GeSb2Se2Te2, atomically thin sheet, uniaxial strain ε_xx = +0.75%, x ∥ shortest lattice vector
functional: WC
remark: doubtful
CBM depth below vacuum: 5.25 eV